the reaction Rh(EtCp)* → Rh(cyclo[C(CHCH3)CHCHCHCH])* + H* on Rh(111); harmonic transition-state theory on RPBE//rev-vdW-DF2; log10 of the rate constant of the forward reaction in s⁻¹ at 200 °C: 1.5; log10 of the rate constant of the forward reaction in s⁻¹ at 300 °C: 3.4; log10 of the rate constant of the forward reaction in s⁻¹ at 400 °C: 4.8; log10 of the reverse rate coefficient in s⁻¹ per surface site at 300 °C, for unit coverages of the reacting species: 8.3
reaction NbH(Cp)* → Nb(Cp)* + H* on Si-terminated NbSi2(10-12); rev-vdW-DF2; Nb-H bond length in the transition state (breaking bond): 2.56 Å; imaginary frequency of the transition state (magnitude, rigid slab): 471 1/cm; total net Bader charge of the adsorbed species in the TS geometry: 0.16 e; zero-point energy correction to the forward activation energy: -0.07 eV
ZnInGaO$_{4}$ (No. 160), Li$_{\mathrm{Zn}}$ defect, ordered cell, defect charge -1; HSE06; d$_{NN}$(Li–O): 1.99 Å; radial force constant of the shortest Li–O pair: 0.9 eV/Å²; Li–O distance (2nd to 4th nearest O atoms): 2.02 Å; Li–O stretching force constant for the 2nd to 4th nearest O atoms: 0.7 eV/Å²; distance between Li and its 5th closest O neighbour: 2.57 Å; spring constant along the line from lithium to the 5th closest oxygen atom: -0.9 eV/Å²
tetragonal P42/nmc phase of HfO$_{2}$ with 6.25% Si on cation sites, the dopants filling neighbouring cation planes one after another, planes normal to the polar phase's c axis, Hf$_{30}$Si$_{2}$O$_{64}$ supercell, zero stress; r2SCAN+rVV10 (remark: this method missed its lab check; the tetragonal cell is distorted, and is tetragonal only on average); total energy relative to the ferroelectric orthorhombic phase (Pca21): -15.2 meV per formula unit
Al(Me-amd)(C2H5) adsorbed on Al/Ir-terminated IrAl(110), Me-amd: N,N'-dimethylacetamidinate; rev-vdW-DF2; d_Al–N of the adsorbed species: 2.07 Å; maximum C–N bond distance in the adsorbate: 1.50 Å
H/diamond(100), coverage 4.0 H nm⁻², adsorbed on the clean 2×1 reconstruction with symmetric dimers, 1.01 nm² surface cell; r2SCAN+rVV10 (remark: r2SCAN+rVV10's magnetism here may be an artefact); number of back bonds broken in the simulation cell: 0.0
WSi$_{2}$ (No. 139), Mo$_{\mathrm{i}}$ defect; r²SCAN (remark: not checked against measurements; may not be converged with the cell's size); E$_{sol}$(Mo) vs. bulk Mo: 8.20 eV
TiAl3-type HfGa$_{3}$, r2SCAN-optimized geometry; r2SCAN + spin-orbit coupling + Boltzmann transport with a constant mean free path (remark: the same calculation in r2SCAN missed its lab check; the mean Hall coefficient's sign depends on the scattering that is assumed); normal Hall coefficient at 295 K (low field along a, negative for n-type conduction): 2.30 ×10⁻¹⁰ m³/C; R$_{H}$ (ordinary, B → 0, B ∥ c, T = 295 K, negative if electron-like): 2.42 ×10⁻¹⁰ m³/C; directionally averaged low-field Hall coefficient R$_{0}$ at T = 295 K: 2.34 ×10⁻¹⁰ m³/C
LaSi$_{2}$ (No. 141), stoichiometric compound; PBEsol + transition-state theory with r2SCAN vibrations (remark: the same calculation in r2SCAN missed its lab check on diffusion in compounds; leaves out a mechanism that could be faster; a lower path may exist); local Arrhenius slope −k$_{B}$ ∂ln D/∂(1/T) at 300 °C for net-transport, non-tracer D of whole formula units within the basal plane: 3.87 eV; base-10 logarithm of the in-plane (basal) formula-unit diffusion coefficient for net, non-tracer transport, in cm²/s, at 100 °C: -53.5; base-10 logarithm of the in-plane (basal) formula-unit diffusion coefficient for net, non-tracer transport, in cm²/s, at 300 °C: -35.2; base-10 logarithm of the in-plane (basal) formula-unit diffusion coefficient for net, non-tracer transport, in cm²/s, at 400 °C: -30.1
OH* → H* + O* on N/Ti-terminated TiN(100); RPBE//rev-vdW-DF2 (remark: not checked against measurements); reaction energy at infinite separation of the adsorbed species: 0.41 eV
substrate-free HfO$_{2}$ film 8 cation layers thick, cut parallel to the (100) plane of the tetragonal P42/nmc crystal, planes indexed using lattice constants 3.6, 3.6, 5.2 Å, surface oxygen replaced by NH, 3 on each face of the 37 Å² cell; r2SCAN+rVV10 (remark: not checked against measurements; it may have no barrier to the lower form; only metastable); cation-plane spacing d(1–2), numbered from the outermost plane, mean of top and bottom: 1.518 Å; cation-plane spacing d(2–3), numbered from the outermost plane, mean of top and bottom: 1.874 Å; cation-plane spacing d(3–4), numbered from the outermost plane, mean of top and bottom: 1.811 Å; cation-plane spacing d(4–5), numbered from the outermost plane, mean of top and bottom: 1.748 Å
amorphous Al$_{2}$O$_{3}$ with 7.2×10¹⁴ OH/cm², reaction [C5H9O2]* + Mo(CO)6 → [C5H9O2]Mo(CO)5* + CO at a full inhibitor layer of pivalic acid (bound by tBuCOOH + OH* → C5H9O2* + H2O; 3.6 per nm²), less one molecule per cell,, 1.11 nm² surface unit cell, gas-phase pressure of 10 Pa; transition-state theory on r2SCAN+rVV10 (remark: not checked against measurements; one patch of a glass that a learned potential made; the slab has a lower form; with estimated vibrations); log10(net TOF / s⁻¹) at 150 °C, without competing reactions: -15.0; log10(net TOF / s⁻¹) at 250 °C, without competing reactions: -12.2; log10(net TOF / s⁻¹) at 350 °C, without competing reactions: -10.2
single N$_{2}$ molecule in an interstitial position in amorphous Ga$_{2}$O$_{3}$, vs. gas-phase N$_{2}$, Fermi level set to the CB edge, site by a void, relaxed structure for q = 0: N$_{2}$ molecule, zero metal coordination on each N; HISS (remark: a learned potential made the glass; not checked against measurements; without dispersion; one site in one model); formation energy of the defect in the 0 charge state: 0.67 eV
model 2 of the amorphous SiO$_{2}$/amorphous InGaZnO$_{4}$ heterostructure, In atom (bonded to 5 O at 2.07 to 2.23 Å; 4.9 Å into the amorphous InGaZnO4 from the interface) in a stack; r2SCAN ΔSCF on HSE06 geometries (remark: atoms' shifts narrowly missed their lab check; one small model of the interface); In 3d core-level shift with respect to the mean binding energy in the a-InGaZnO$_{4}$ interior: -0.18 eV
interface model of orthorhombic Hf$_{0.5}$Zr$_{0.5}$O$_{2}$(100) on a-SiO$_{2}$, Zr atom (bonded to 7 O at 2.02 to 2.31 Å; 2.2 Å from the defect's centre; 6.3 Å into the orthorhombic Hf0.5Zr0.5O2 from the interface) at an O vacancy (charge +2; 5.7 Å into the orthorhombic Hf0.5Zr0.5O2 from the interface) in a stack; HSE06 ΔSCF (remark: atoms' shifts narrowly missed their lab check; one small model of the interface; the alloy is an ordered stand-in; atoms move off their sites; the defect has rebonded away from its first site); core-level Zr 3d binding-energy shift (relative to the mean line inside the orthorhombic Hf0.5Zr0.5O2 without the defect): 0.47 eV
the gas-phase dissociative ionization e⁻ + Ru(O)H → RuO⁺ + H + 2 e⁻; CCSD(T)//ωB97X-D3(BJ) (remark: not checked against measurements; some of this molecule's thresholds have a large triples correction; a ground state's spin is unsure; spin-contaminated); thermochemical threshold E$_{th}$(0 K): 11.30 eV